Simulation summary

| crystal | space group | case | functional | remark | result | expt. |
|---|---|---|---|---|---|---|
| hP12-WB2 | P63/mmc | (20-23) surface | r2SCAN | - | surface energy γ 2.6 J/m² | - |
| Ga$_{23}$Ge$_2$As$_{23}$ | P3m1 | - | r2SCAN | - | shear modulus 46 GPa; tensile modulus 114 GPa | - |
| TaPtAl | F-43m | - | r2SCANh | - | calculated electronic band gap 1.3 eV | - |
| Ni8CrNb15O48 | P1 | - | r2SCAN+U | - | shear modulus 74 GPa; tensile modulus 191 GPa | - |
| anatase-type SnO2 | I41/amd | (100) surface | r2SCAN | - | surface energy γ 1.2 J/m² | - |
| LuNi | Cmcm | - | r2SCAN | - | atomic volume 18 Å^3/atom | - |
| LiTlAgInS$_4$ | I-4 | neutral silver vacancy | r2SCAN+rVV10 | - | ΔM$_{tot}$ per vacancy 0.00 μ_B | - |
| CoSbS$_3$ | R-3 | - | r2SCAN | - | compression modulus 30 GPa | - |
| YMgCu$_4$(210) surface | F-43m | - | r2SCAN | - | surface energy γ 1.5 J/m² | - |
| CaHg$_3$Cd$_3$O$_6$(OH)Cl | C2/m | - | HSE06 | - | calculated smallest direct gap 1.70 eV | - |
| Cu$_2$InS$_3$ | Cc | - | r2SCAN | - | shear modulus 24 GPa; tensile modulus 64 GPa | - |
| LiZn6Mo16TcO56 | P1 | - | r2SCAN | the magnetic order is undecided | maximum local moment m$_{max}$ 0.84 μ_B; saturation magnetization 0.02 T; energy advantage of parallel spin alignment over the best alternative arrangement 0.0 meV per magnetic atom | - |
| Li$_2$ThN$_2$ | P-3m1 | - | r2SCAN+D4 | - | theoretical density 7.06 g/cc; energy relative to competing phases -113 meV atom⁻¹ | Li2ThN2 (P-3): density = 6.95 g/cm³ (X-ray density) |
| Ba$_{16}$HgHf$_3$O$_{24}$ | P-1 | - | r2SCAN0 | - | magnetic moment 0.0 μB per atom | - |
| Ni$_5$Ir$_2$Al$_5$Si$_3$ | R3m | - | r2SCAN | - | atomic volume 13 Å^3/atom | - |
| HgSi$_2$O$_4$ | R-3m | - | HSE06 | - | calculated electronic band gap 2.9 eV | - |